First-principles data

According to r2SCAN+U+rVV10, V3OF11 (P21) has a CBM effective mass of 26.00 mₑ. At the r2SCAN+rVV10 level, Cs2ReCl5F (I4mm) shows a CBM effective mass of 29.00 mₑ. According to r2SCAN, LiLaSbH (P4/nmm) has a CBM effective mass of 0.38 mₑ. According to HSE06+SOC, AgIn3Sb2Te2 (P-4m2) has a CBM effective mass of 0.04 mₑ. According to r2SCAN, Li2TlF5 (lithium thallium fluoride) (Cmcm) has a CBM effective mass of 0.84 mₑ. According to r2SCAN, Ag2Hg7P8Br6 (C2/m) has a CBM effective mass of 0.57 mₑ. According to r2SCAN+U, Ra2MnNbO6 (I4/mmm) has a CBM effective mass of 0.50 mₑ. According to r2SCAN, KNa2AgO2 (Pnnm) has a CBM effective mass of 1.00 mₑ. At the r2SCAN level, yttrium phosphate (YPO4) (Cmcm) shows a CBM effective mass of 2.40 mₑ. According to r2SCAN+rVV10, InSe3 (indium selenide) (P1) has a CBM effective mass of 0.47 mₑ. At the r2SCAN level, ScHSe (P-6m2) shows a CBM effective mass of 0.90 mₑ. At the r2SCAN level, NaH3Se2O6 (P21/c) shows a CBM effective mass of 1.80 mₑ. At the r2SCAN level, RbK2In3F12 (R-3m) shows a CBM effective mass of 0.65 mₑ. According to r2SCAN+rVV10, RbLuS2 (R-3m) has a CBM effective mass of 0.50 mₑ. According to r2SCAN, NaCaAlH6 (F-43m) has a CBM effective mass of 0.57 mₑ. At the r2SCAN level, Li3AlAs2 (lithium aluminum arsenide) (Ibam) shows a CBM effective mass of 0.61 mₑ. According to r2SCAN+rVV10, In3ThCl7 (indium thorium chloride) (Cm) has a CBM effective mass of 0.93 mₑ. At the r2SCAN level, Y2Zr2O5S2 (I4/mmm) shows a CBM effective mass of 0.80 mₑ. According to r2SCAN+rVV10, SrLaAgTe3 (strontium lanthanum silver telluride) (C2/m) has a CBM effective mass of 0.40 mₑ. According to r2SCAN+U, Fe13Ti7O30 (iron titanium oxide) (P1) has a CBM effective mass of 8.90 mₑ. At the r2SCAN+rVV10 level, C15H19N (P-1) shows a CBM effective mass of 8.20 mₑ. According to r2SCAN, SrCu2F8 (strontium copper fluoride) (I422) has a CBM effective mass of 7.20 mₑ. At the r2SCAN level, Li2PbZrF8 (lithium lead zirconium fluoride) (I-4) shows a CBM effective mass of 25.00 mₑ. According to r2SCAN+U, Sr7Mn7O20 (strontium manganese oxide) (P2/m) has a CBM effective mass of 0.95 mₑ.